First-principles data

* Pd3AgS4 (space group P42/m), neutral Pd vacancy (site 2 of 2), 32-atom cell, from the pure elements: GAM (remark: doubtful: it includes the strain energy of another functional's geometry) defect formation energy 1.76 eV
* Pd8AuSn6 (space group R-3), neutral Pd vacancy (8-fold site), 30-atom cell, from the pure elements: GGA-PBEsol defect formation energy 0.97 eV
* Ta2WMoSe8 (space group P1), neutral Ta vacancy (VTa) (site 1 of 2), 24-atom simulation cell, with respect to the elemental phases: MACE-MPA-0 (machine-learned potential) (remark: doubtful: it includes the strain energy of another functional's geometry) defect formation energy 4.00 eV
* Mg4In2N (space group I41/amd), neutral In vacancy, 28-atom cell, from the pure elements: HSE (remark: doubtful: it includes the strain energy of another functional's geometry) defect formation energy 1.36 eV
* CaTiP2O8 (space group C2/m), neutral P vacancy (VP), 36-atom simulation cell, with respect to the elemental phases: HSE defect formation energy 11.28 eV
* TiRu4Al3 (space group I4/mmm), neutral Al vacancy (VAl) (site 2 of 2), 32-atom simulation cell, with respect to the elemental phases: mBEEF (remark: doubtful: it includes the strain energy of another functional's geometry) defect formation energy 5.01 eV
* NbSi4C5 (space group I-4m2), neutral C vacancy (VC) (site 3 of 3), 50-atom simulation cell, with respect to the elemental phases: PET-OMat-S (machine-learned potential) defect formation energy 1.17 eV
* ZrPd2Si2 (space group I4/mmm), neutral N interstitial (N_i), 25-atom simulation cell, with respect to the elemental phases: MS-PBEl (remark: doubtful: it includes the strain energy of another functional's geometry) defect formation energy 0.81 eV
* TiWAl6 (space group C2/m), neutral N interstitial (N_i), 24-atom simulation cell, with respect to the elemental phases: r²SCAN (remark: doubtful) defect formation energy 0.01 eV
* MgSc2Al9 (space group P4/mmm), neutral Al on the Mg site (AlMg), 48-atom simulation cell, with respect to the elemental phases: BEEF-vdW (remark: doubtful: it includes the strain energy of another functional's geometry) defect formation energy 0.23 eV
* cubic KTaO3, neutral H interstitial (H_i), 40-atom simulation cell, with respect to the elemental phases: LDA (remark: doubtful: it includes the strain energy of another functional's geometry) defect formation energy 0.69 eV
* Ta4CoSi (space group P4/mcc), neutral He interstitial (He_i), 24-atom simulation cell, with respect to the elemental phases: GGA-PBEsol defect formation energy 3.72 eV
* AgCu4F8 (space group C2/m), neutral F vacancy (site 2 of 3), 26-atom cell, from the pure elements: r²SCAN defect formation energy 3.64 eV
* ScRh4Ga3 (space group Pmmm), neutral Rh vacancy (VRh) (next to 6 Ga, 6 Rh and 2 Sc), 32-atom simulation cell, with respect to the elemental phases: PET-MAD-S 1.6 (machine-learned potential) defect formation energy 1.60 eV
* ScBi3S6 (space group P21/m), neutral Bi on the Sc site (BiSc), 40-atom simulation cell, with respect to the elemental phases: GGA-PBEsol defect formation energy 3.55 eV
* Ba2SrPd9 (space group C2/m), neutral Ba interstitial, 36-atom cell, from the pure elements: r2SCAN+SOC (remark: doubtful: it includes the strain energy of another functional's geometry) defect formation energy 1.75 eV
* Pb2CdSnTe4 (space group R3m), neutral Pb on the Te site (PbTe) (next to 3 Pb and 3 Sn), 32-atom simulation cell, with respect to the elemental phases: HSE (remark: doubtful: it includes the strain energy of another functional's geometry) defect formation energy 2.05 eV
* RuCo6Cu5 (space group Pm), neutral Cu vacancy (VCu) (next to 4 Co and 8 Cu), 48-atom simulation cell, with respect to the elemental phases: GGA-PBEsol defect formation energy 1.44 eV
* Sr3Al2Hf3O12 (space group R3), neutral O self-interstitial (O_i), 40-atom simulation cell, with respect to the elemental phases: r²SCAN (remark: doubtful: the cells may differ in a second way, such as a distortion that only some of them made, so their differences needn't come from the stated change) defect formation energy 0.00 eV
* YRhAu2 (space group P4/mmm), neutral Rh on the Au site (RhAu), 32-atom simulation cell, with respect to the elemental phases: r2SCAN+SOC (remark: doubtful: it includes the strain energy of another functional's geometry) defect formation energy -0.10 eV
* RhIn6 (space group P4/mmm), neutral In on the Rh site (InRh), Rh-rich environment, 28 atoms per supercell: GGA-PBEsol defect formation energy 1.67 eV
* Cs2AuAs (space group Cmcm), neutral Au vacancy (VAu), 32-atom simulation cell, with respect to the elemental phases: r²SCAN defect formation energy 1.66 eV
* BaRhAl6 (space group P4/mmm), neutral Rh-on-Al antisite (next to 5 Al), 32-atom cell, from the pure elements: r²SCAN (remark: doubtful) defect formation energy -0.59 eV
* Fe4CoAl2 (space group R-3m), neutral Al on the Fe site (AlFe) (next to 4 Al, 3 Co and 7 Fe), 28-atom simulation cell, with respect to the elemental phases: r²SCAN (remark: doubtful) defect formation energy -0.19 eV
* Zr3PdCu2Al3 (space group P31m), neutral Zr on the Cu site (ZrCu), 27-atom simulation cell, with respect to the elemental phases: GGA-PBEsol defect formation energy 2.43 eV
* K3CrH6 (space group Fm-3m), neutral Cr interstitial, 40-atom cell, from the pure elements: r²SCAN defect formation energy 3.43 eV
* RhPd4Cu5 (space group P4/mmm), neutral Cu on the Pd site (CuPd) (site 1 of 2), 40-atom simulation cell, with respect to the elemental phases: r2SCAN+rVV10 (remark: doubtful: it includes the strain energy of another functional's geometry) defect formation energy 0.19 eV
* Sn3Ge12Si (space group P3m1), neutral Sn vacancy (VSn) (site 3 of 3), 48-atom simulation cell, with respect to the elemental phases: SevenNet-0 (machine-learned potential) defect formation energy 0.94 eV
* cristobalite-type GeO2 (space group P41212), neutral H interstitial (H_i), O-rich environment, 24 atoms per supercell: HSE (remark: doubtful: it includes the strain energy of another functional's geometry) defect formation energy 2.23 eV
* HfMoN2 (space group P-6m2), neutral N-on-Mo antisite, 32-atom cell, from the pure elements: GGA-PBEsol defect formation energy 1.13 eV
* GaAl5As2Sb4 (space group P3m1), neutral As on the Sb site (AsSb) (site 4 of 4), 48-atom simulation cell, with respect to the elemental phases: PET-OMat-S (machine-learned potential) defect formation energy -0.62 eV
* α-NbO2 (space group I41/a), neutral H interstitial, 48-atom cell, O-rich: GGA-PBEsol defect formation energy 0.51 eV